Computed values

a tunnelling model on r²SCAN (VASP, relaxed) run on B for Si in the film (site 8, with 7 Ti and 1 Si as neighbours) at a contact of amorphous Ti0.50Si0.50 on Si, sample 1 finished: log10 of the specific contact resistivity in Ω·cm² = -8.64
a tunnelling model on r²SCAN (VASP, relaxed) run on P-doped a-Co₀.₅₀Si₀.₅₀/Si contact sample 2 (dopant on Si site 3, layer 1, coordination: 4 Co + 2 Si) finished: log10 of the specific contact resistivity in Ω·cm² = -8.95
a tunnelling model on HSE06 + spin-orbit coupling run on Si-site B at the junction of amorphous Ti₀.₅₀(Si,Ge)0.50 with Si₀.₅Ge₀.₅ (sample no. 14, layer 4, site no. 1, local environment: 2 Ge, 2 Si) finished: log10 of the specific contact resistivity in Ω·cm² = -9.37
a tunnelling model on r²SCAN (our DFT code, on VASP's structure) run on Ga impurity occupying the Si site with 2 Ge and 2 Si neighbours on the film side of the interface between Si₀.₅Ge₀.₅ and amorphous Ti₀.₅₀(Si,Ge)0.50 (site 1, sample 11) finished: log10 of the specific contact resistivity in Ω·cm² = -9.25